Computed values

* thermal ALD of MoSi2 on Si-terminated hexagonal MoSi2(10-11) from MoCl4, then Si2Cl6, then H2, doses: 10 Pa for 2 s then 100 Pa for 10 s then 100 Pa for 10 s, with 5 s purges: a mean-field microkinetic model on r2SCAN+rVV10//rev-vdW-DF2 (worse than guessing on published processes) (remark: this model missed its lab check; some by-products' volatility is assumed; saturation is unsure, as dense layers rebuild the surface; no growth of MoSi2; that may be false, as this functional puts deposition too far uphill) net growth per cycle of molybdenum at a deposition temperature of 100 °C 0.00 atoms/nm², net growth per cycle of silicon at a deposition temperature of 100 °C 0.00 atoms/nm², net growth per cycle of molybdenum at a deposition temperature of 200 °C 0.037 atoms/nm², net growth per cycle of silicon at a deposition temperature of 200 °C 0.00 atoms/nm²